Na2PbSnS4 in Pmn21 | r2SCAN+rVV10 | average Bader volume of Na: 9.8 Å3 | average Bader volume of Pb: 29.6 Å3 | average Bader volume of Sn: 18.3 Å3 | average Bader volume of S: 36.1 Å3
LaMgPdAg in R3m | r²SCAN | average Bader volume of La: 23.8 Å3 | average Bader volume of Mg: 7.9 Å3 | average Bader volume of Pd: 31.1 Å3 | average Bader volume of Ag: 29.1 Å3